First-principles data

C3Ta2TiV3 (space group P3m1), N dopant on a C site (site 2 of 3), 8.33% N doping
functional: r2SCAN
density of states within about 0.4 eV of the Fermi level: 0.538 states/eV per atom

Cl2FrK (space group R-3m), Ba dopant on a K site, 1/7 substitution
functional: AM05
remark: doubtful: the moment doesn't fit the electron count, so bands are partly filled on this k-mesh
net spin moment of the cell: 0.749 μB
largest spin moment on one atom: 0.041 μB

Ti5NbCo4 (space group P4/mmm), (110) surface, 8.3 Å film
functional: BEEF-vdW
calculated band gap: 0.00 eV

manganese gallium oxide (MnGa2O4) (space group C2/m), (1 1 0) facet, thickness t = 14.3 Å
functional: r2SCAN+rVV10
remark: not the ground state
ionization energy: 4.61 eV

AgCoY4(0 1 0) slab (space group C2/c), thickness t = 12.1 Å
functional: MACE-MPA-0 (machine-learned potential)
surface energy: 0.59 J/m2

PdRh2Zn3(1 0 1) slab (space group P4/mmm), thickness t = 11.3 Å
functional: SOGGA
remark: doubtful: it includes the strain energy of another functional's geometry
surface energy: 2.25 J/m2

IrLa8Pt2Ru (space group P2/m), neutral Ru self-interstitial, 24-atom supercell, elemental reference states
functional: SOGGA
remark: doubtful: it includes the strain energy of another functional's geometry
formation energy: -0.10 eV

SrAgIn (space group P31m), Li substituting for Ag (next to 3 In and 6 Sr), 1 in 9
functional: r2SCAN+SOC
density of states within about 0.4 eV of the Fermi level: 0.560 states/eV per atom

Cr2Mn3V (space group P4/mmm), neutral missing Mn atom (next to 4 Cr and 4 V), 24-atom supercell, elemental reference states
functional: PBEsol
formation energy: 2.11 eV

Y2RuNi (space group Fm-3m), (110) surface, 7.1 Å film
functional: r2SCAN
work function: 3.63 eV

Cd4S3Se (space group Pm), neutral missing Cd atom (site 2 of 4), 32-atom supercell, elemental reference states
functional: LDA
formation energy: 3.93 eV

GeO8Zr3 (space group I-42m), Mo dopant on a Zr site (8-fold site), 1/6 substitution
functional: HSE06
calculated widest gap near the Fermi level: 2.746 eV
calculated gap between filled and empty levels: 2.746 eV
net spin moment of the cell: 2 μB
largest spin moment on one atom: 1.709 μB

calcium metaplumbate (CaPbO3) (space group Pnma), (1 0 0) facet, thickness t = 11.8 Å
functional: LDA
electron affinity: 5.72 eV

LaPd2GaGe (space group P4/nmm), (100) surface, 6.5 Å film
functional: PBEsol
work function: 3.81 eV

CsLaSTe (space group R3m), (11-20) surface, 8.9 Å film
functional: r2SCAN
ionization energy: 4.25 eV

CoCu8FePt6 (space group P-1)
functional: r2SCAN
calculated band gap: 0.00 eV

Co2Ga5La(1 0 0) slab (space group Immm), thickness t = 7.9 Å
functional: HSE06
calculated band gap: 0.00 eV

AgBrH3N(0 1 0) slab (space group P21/m), thickness t = 8.9 Å
functional: r2SCAN
electron affinity: 2.56 eV

Ca2CdI6 (space group C2/m), 2D slab, 3-layer
functional: HSE06+D3
calculated smallest direct gap: 3.680 eV

HfNbSe2Te2 (space group Cm)
functional: vdW-DF3-opt1
remark: doubtful: the average over energy may be far from the value at the Fermi level itself, and can even change the other way
density of states within about 0.4 eV of the Fermi level: 0.514 states/eV per atom

CdO6PtRh2 (space group Cmmm)
functional: optB88-vdW
density of states within about 0.4 eV of the Fermi level: 0.634 states/eV per atom

AgPt2Zn2(1 0 1) slab (space group P4/mbm), thickness t = 10.5 Å
functional: r2SCAN+SOC
remark: doubtful: it includes the strain energy of another functional's geometry
surface energy: 1.62 J/m2

Sn3Ti5 (space group P63/mcm), Y dopant on a Ti site (15-fold site), 1/20 substitution
functional: r2SCAN
substitution energy: -0.47 eV

CdKO2Rb(1 1 0) slab (space group I4mm), thickness t = 11.3 Å
functional: PBEsol
ionization energy: 4.01 eV

AlV3Zn3(0001) slab (space group P63/m), thickness t = 4.3 Å
functional: PBEsol
surface energy: 1.76 J/m2

Zr2Ni2Au (space group P4/mbm), (101) surface, 10.4 Å film
functional: vdW-DF-cx
remark: doubtful: it includes the strain energy of another functional's geometry
surface energy: 2.42 J/m2

Ni4Rh5(0 0 1) slab (space group I4/mmm), thickness t = 3.6 Å
functional: PBEsol
surface energy: 2.62 J/m2

Fe2PdTi3(1 1 0) slab (space group P4/mmm), thickness t = 8.1 Å
functional: PBEsol
work function: 4.36 eV

In2Ti3V (space group Amm2)
functional: PET-OMat-S (machine-learned potential)
volume: 18.1 Å³/atom

Cs2VBr6 (space group Fm-3m), Te substituting for Br, 1 in 24
functional: HSE06
density of states within about 0.4 eV of the Fermi level: 0.005 states/eV per atom
net spin moment of the cell: 3 μB
largest spin moment on one atom: 1.886 μB

NiRu6Ta5 (space group Immm)
functional: HSE06
density of states within about 0.4 eV of the Fermi level: 0.418 states/eV per atom

K3CoN6O12 (space group Fm-3), neutral N vacancy, 44-atom cell
functional: r2SCAN
net spin moment of the cell: 1 μB
largest spin moment on one atom: 0.359 μB